Simulation summary

r2SCAN predicts that In4N3Sb (space group Pmm2, #25) has a density of 6.750 g/cm³, a mean nearest-neighbour distance of 2.267 Å, a length of lattice vector a of 3.557 Å, a cell length b of 7.960 Å, a c-axis lattice parameter of 5.412 Å and a mean bond length between the Sb site and its 4 nearest neighbours of 2.840 Å. PBEsol predicts that PtSn4 (space group P4/nbm, #125) has a density of 9.487 g/cm³, a mean nearest-neighbour distance of 2.798 Å, a length of lattice vector a of 6.470 Å, a c-axis lattice parameter of 5.603 Å and a mean bond length between the Sn site and its 13 nearest neighbours of 3.296 Å. PBE gives SrGe2SiS5 (space group Cm, #8) a density of 3.395 g/cm³, a mean nearest-neighbour distance of 2.386 Å, a length of lattice vector a of 12.27 Å, a cell length b of 5.422 Å, a c-axis lattice parameter of 8.643 Å and a ∠(a, c) of the conventional cell of 134.2 deg. PBEsol gives Hf3IrSi4 (space group Pm) a density of 10.99 g/cm³, a mean nearest-neighbour distance of 2.539 Å, a length of lattice vector a of 5.131 Å, a cell length b of 3.825 Å, a c-axis lattice parameter of 6.476 Å and a ∠(a, c) of the conventional cell of 92.40 deg. In experiments on ZrC (Fm-3m), the density is 6730 kg/m³, or 6.73 g/cm³. PBEsol gives ZrC (space group R3m, #160) a density of 5.369 g/cm³, a mean nearest-neighbour distance of 2.174 Å, a length of lattice vector a of 3.619 Å, a c-axis lattice parameter of 59.12 Å and a minimum Zr–neighbor distance d_min of 2.144 Å. r2SCAN predicts that Ni3Sn2Sb2 (space group C2/m, #12) has a density of 8.605 g/cm³, a mean nearest-neighbour distance of 2.567 Å, a length of lattice vector a of 12.21 Å, a cell length b of 4.056 Å, a c-axis lattice parameter of 5.236 Å and a ∠(a, c) of the conventional cell of 102.1 deg. PBE gives Sc2YN3 (space group P-3m1) a density of 4.857 g/cm³, a mean nearest-neighbour distance of 2.318 Å, a length of lattice vector a of 3.290 Å, a c-axis lattice parameter of 16.11 Å and a mean bond length between the Y site and its 6 nearest neighbours of 2.389 Å. PBE+D3(BJ) predicts that NbPtS2Se2 (space group P2/m, #10) has a density of 6.921 g/cm³, a mean nearest-neighbour distance of 2.473 Å, a length of lattice vector a of 5.663 Å, a cell length b of 3.543 Å, a c-axis lattice parameter of 6.108 Å and a ∠(a, c) of the conventional cell of 93.20 deg.